DFT results

At the DFT-PBEsol level, the (110) surface of ErTl in Pm-3m (5.3 Å film) shows a net spin moment of 1.19 μB/atom.
According to HSEsol, the tetragonal SnGe4Si(100) surface in No. 119 (8.2 Å film, hydrogen-capped) has a valence band maximum below the vacuum level of 4.67 eV.